Computed values

| compound | case | method | remark | E_slab+ads − E_slab − E_ads,free [eV] |
|---|---|---|---|---|
| SiMe2(NMe2)2 adsorbed on amorphous SiO2 with 4.1 OH per nm² | coverage 0.69 per nm², intact | r2SCAN+rVV10 | this method missed its lab check; one small patch, and a learned potential made the glass; the surface is metastable, as it has a lower form | -1.30 |